{"formula": "ZnMg₃La", "sg": "P2₁/m", "xc": "DFT (r2SCAN)", "Mg–Zn nearest-neighbor distance [angstrom]": 2.74, "La–Zn nearest-neighbor distance [angstrom]": 3.17}
{"formula": "Ga₂In₃Mg₈", "sg": "Cmmm", "xc": "DFT (r2SCAN)", "Mg–Ga nearest-neighbor distance [angstrom]": 2.72, "Mg–In nearest-neighbor distance [angstrom]": 2.99}
{"formula": "Ni₄MnEr", "sg": "F4̄3m", "xc": "DFT (r2SCAN)", "distance between nearest nickel atoms [angstrom]": 2.40, "Mn–Ni nearest-neighbor distance [angstrom]": 2.83, "Er–Ni nearest-neighbor distance [angstrom]": 2.84}
{"formula": "LiLaOS", "sg": "P4/nmm", "xc": "DFT (r2SCAN)", "La–O nearest-neighbor distance [angstrom]": 2.36, "Li–S nearest-neighbor distance [angstrom]": 2.45}
{"formula": "LaRuPd2Ga4", "sg": "R-3m", "xc": "DFT (r2SCAN)", "Pd–Ga nearest-neighbor distance [angstrom]": 2.58, "Ru–Ga nearest-neighbor distance [angstrom]": 2.59, "La–Ga nearest-neighbor distance [angstrom]": 3.14}
{"formula": "Mn₂NbTi", "sg": "Fm3̄m", "xc": "DFT (r2SCAN)", "Nb–Mn nearest-neighbor distance [angstrom]": 2.61, "Ti–Mn nearest-neighbor distance [angstrom]": 2.61}
{"formula": "Al₃RuTi₂", "sg": "P6₃/mmc", "xc": "DFT (r2SCAN)", "Ru–Al nearest-neighbor distance [angstrom]": 2.53, "Ti–Al nearest-neighbor distance [angstrom]": 2.90}
{"formula": "Sr2PdSi3", "sg": "P6/mmm", "xc": "DFT (r2SCAN)", "distance between nearest silicon atoms [angstrom]": 2.39, "Pd–Si nearest-neighbor distance [angstrom]": 2.43, "Sr–Si nearest-neighbor distance [angstrom]": 3.31, "Sr–Pd nearest-neighbor distance [angstrom]": 3.32}
{"formula": "PbCd₂SiAs₄", "sg": "I4̄", "xc": "r²SCAN+rVV10", "Si–As nearest-neighbor distance [angstrom]": 2.36, "Cd–As nearest-neighbor distance [angstrom]": 2.63, "Pb–As nearest-neighbor distance [angstrom]": 2.71}
{"formula": "PaMg₂Tl₃Se₆", "sg": "C2/m", "xc": "r²SCAN+rVV10", "Mg–Se nearest-neighbor distance [angstrom]": 2.77, "Pa–Se nearest-neighbor distance [angstrom]": 2.78, "Tl–Se nearest-neighbor distance [angstrom]": 3.27}
{"formula": "ZrAg2", "sg": "P6/mmm", "xc": "DFT (r2SCAN)", "distance between nearest silver atoms [angstrom]": 2.75, "distance between nearest zirconium atoms [angstrom]": 2.84}
{"formula": "PdAu6Sn", "sg": "P-6m2", "xc": "DFT (r2SCAN)", "distance between nearest gold atoms [angstrom]": 2.88, "Au–Sn nearest-neighbor distance [angstrom]": 2.92, "Pd–Au nearest-neighbor distance [angstrom]": 2.92}
{"formula": "SnAgGe₂Se₄", "sg": "Fmm2", "xc": "DFT (r2SCAN)", "Ge–Se nearest-neighbor distance [angstrom]": 2.61, "Sn–Se nearest-neighbor distance [angstrom]": 2.79, "Ag–Se nearest-neighbor distance [angstrom]": 2.80}
{"formula": "Cs2SeI6", "sg": "Fm-3m", "xc": "r²SCAN+rVV10", "Se–I nearest-neighbor distance [angstrom]": 2.82, "Cs–I nearest-neighbor distance [angstrom]": 4.05}
{"formula": "NiTiY", "sg": "P4/nmm", "xc": "DFT (r2SCAN)", "Ti–Ni nearest-neighbor distance [angstrom]": 2.45, "Y–Ni nearest-neighbor distance [angstrom]": 2.76}
{"formula": "VBiEu₂O₆", "sg": "Cmc2₁", "xc": "DFT (r2SCAN)", "V–O nearest-neighbor distance [angstrom]": 1.74, "Bi–O nearest-neighbor distance [angstrom]": 2.22, "Eu–O nearest-neighbor distance [angstrom]": 2.42}